Simulation summary

Crystal & Symmetry & Case & Functional & Remark & Result \\
\hline
2H-MoS2 & P63/mmc & Mn on Mo's site & r2SCAN+rVV10 with HSE06 band edges & less sure for a partly filled d or f shell; this method missed its lab check & (0/-) thermodynamic transition level above the valence band edge 0.85 eV; (0/-) thermodynamic transition level below the conduction band edge 0.63 eV \\
free-standing (001) slab of polar orthorhombic (Pca21) HfO$_2$ with 6 cation layers & - & polar axis c, 1×2 cell, with 2 × (OH⁻ added on the positive face and H⁺ added on the negative face), doped with 1 La for Hf and 1 F for O per 52 Å² cell, dopants in the outermost cation layer at the polarization's positive face & PBEsol on r2SCAN+rVV10 geometries & not checked against measurements; sensitive to the arrangement of H & ΔE$_{vac}$(doped) − ΔE$_{vac}$(undoped) with ΔE$_{vac}$ taken as positive minus negative polar face 0.04 eV \\